DFT results

- pristine (001) facet of m-HfO2, surface Hf atom (bonded to 4 O, and to Br of the adsorbate; 0.8 Å below the adsorbate-free surface's top heavy atom) beside reacted HBr (split into Br (on Hf) and H (on O)), adsorption density 0.95 nm⁻²: HSE06 ΔSCF on r2SCAN+rVV10 geometries (remark: its lab check passed, but had no case like this; the surface is metastable, as it has a lower form; other products may be lower; less sure for a transition metal in a compound) Hf 4f7/2 BE shift from the substrate signal -0.07 eV
- OH-terminated α-cristobalite SiO2(101) bearing 4.9 single Si–OH groups per square nanometer, Hf atom (in C6H20Hf2N3O3; bonded to 2 O and 3 N) of the adsorbed product of the step Hf-O-H* + Hf(NMe2)4 → Hf-O-Hf(NMe2)3* + HNMe2 (earlier: HfCl4 binds at O-H and loses Cl as HCl, then H2O replaces the grafted group's Cl with OH, releasing HCl (three times)), adsorption density 0.61 nm⁻²: HSE06 ΔSCF on r2SCAN+rVV10 geometries (remark: not checked against measurements; the product may have lower forms; less sure for a transition metal in a compound) Hf 4f7/2 CLS (reference: Hf bonded to 4 N in gas-phase TDMAHf) 0.53 eV